DFT results

According to PBEsol, orthorhombic VRh2Ag intermetallic in Ama2 (remark: without LO-TO splitting) has a highest zone-center phonon frequency of 257 cm-1.